DFT results

compound, symmetry, case, method, remark, result
Ge1 S3 Se3 Y8, R-3m, "neutral C interstitial defect (C_i), 30-atom host supercell, chemical potentials taken from the elemental phases", r2SCAN, -, defect formation energy -1.3 eV
Ag2 Mg6 Rh1(10-10), P-3m1, thickness t = 8.0 Å, r2SCAN, -, calculated energy band gap 0.0 eV
Ca2 Pd3, P4/mbm, -, PBEsol, -, lowest zone-center optical phonon frequency (negative if imaginary) 41.69 cm-1
C2 Mo1 Si1, R3m, "neutral vacancy on the C sublattice (VC) (next to 3 Mo and 1 Si), 32 atoms per supercell", PBEsol, -, N(E) within ~0.4 eV of E_F 0.404 states/eV per atom
Sr3NbTi2O9, P-3m1, "neutral Ti-on-Sr antisite (site 2 of 2), 30-atom cell", HSE12s, -, N(E) within ~0.4 eV of E_F 0.188 states/eV per atom
Co1 Si1 Ti1, P4/nmm, "neutral vacancy on the Co sublattice (VCo), 24 atoms per supercell", mBEEF, -, N(E) within ~0.4 eV of E_F 0.647 states/eV per atom
Np1 Sb1 Te1, P4/nmm, "neutral Te-on-Sb antisite (TeSb), 24 atoms per supercell", LDA, -, N(E) within ~0.4 eV of E_F 2.430 states/eV per atom; spin polarization near E_F 90.54 %; net spin magnetic moment per cell 29.97 μ_B; maximum site-projected spin moment 3.612 μ_B
S5 Te1 W3, Cm, -, GFN1-xTB (tight binding), doubtful: it relaxed to a cell whose proportions differ from the given one's by over 8%, volume 18 Å³ per atom
Rh3Pt7, C2/m, -, PET-MAD-S 1.6 (machine-learned potential), -, heat of formation -0.1 eV per atom
Pb1 Se9 Sn3 Sr2, C2, -, PBEsol, -, volume 31 Å³ per atom
Ni3 Ta1(0001), R-3m, thickness t = 12.8 Å, optB88-vdW, -, WF 4.7 eV
Ge1 S3 Si1, P21/c, "atomically thin sheet, 2 monolayers", r2SCAN+rVV10, -, electron affinity χ 3.5 eV
TiMnGa4, P4/mmm, "Nb substituting for Ti, 1 in 4", r2SCAN, -, N(E) within ~0.4 eV of E_F 0.258 states/eV per atom
Hf2PSe, R3m, -, r2SCAN+rVV10, doubtful: it includes the strain energy of another functional's geometry, heat of formation -1.3 eV per atom
Al1 Mo4 Nb2 Ti1, R-3m, -, HSE06, -, N(E) within ~0.2 eV of E_F 0.747 states/eV per atom
Ag1 Cd1 La1 P2, P3m1, "neutral vacancy on the P sublattice (VP) (next to 3 Ag, 1 Cd and 3 La), 45 atoms per supercell", r2SCAN0, -, calculated largest spacing between adjacent energy levels near the Fermi level 1.129 eV; maximum site-projected spin moment 0.082 μ_B